Computed values

When ZrGeSb in #129 is calculated with r²SCAN (remark: metallic, and in good metals electrons carry most of the heat), the electronic heat conductivity λ_e at room temperature by the Wiedemann–Franz–Lorenz law is 32.00 W m⁻¹ K⁻¹, the Debye sound velocity is 3.58 km/s, the fastest elastic wave speed in any crystal direction is 5.56 km/s, the slowest speed of sound in any crystal direction is 2.93 km/s, the polycrystalline acoustic impedance is 39.6 MRayl and the amorphous limit of the lattice thermal conductivity at room temperature from the Cahill model is 0.78 W m⁻¹ K⁻¹. When CoIn7V8O28 in #1 is calculated with r2SCAN+U, the rigidity modulus is 41 GPa and the modulus of elasticity in tension is 110 GPa. When Cu8Ti15SiO40 in #1 is calculated with HSE, the ρ_calc is 4.71 g/cc and the decomposition energy ΔE_d (compound minus competing phases) is 71 meV/atom. We ran r²SCAN on a dilute B solute in HfNb2C2 in Immm and found that its C-site substitutional solution enthalpy of B is -0.87 eV, its solution energy of B on the C site at saturation is 0.77 eV and its volume change per B atom substituting for C is 2.9 Å³. When Sc3Te2S in #71 is calculated with r²SCAN, the ρ_calc is 5.10 g/cc, the decomposition energy ΔE_d (compound minus competing phases) is 91 meV/atom, the cohesive energy is 4.79 eV/atom and the N(E_F) is 0.61 per eV per atom. When interstitial Se in wurtzite InP in P63mc is calculated with r2SCAN+rVV10, against HSE06's band edges, the donor ionization energy is 1.23 eV and the depth of the deepest CTL from the closest band edge is 0.24 eV. When Sr8Mn3N8 in #12 is calculated with r2SCAN+U, the rigidity modulus is 35 GPa and the modulus of elasticity in tension is 88 GPa. When Ti2Pd5Ag4Pb in P4/mmm is calculated with r²SCAN, the cell volume per atom is 16.6 A^3/atom.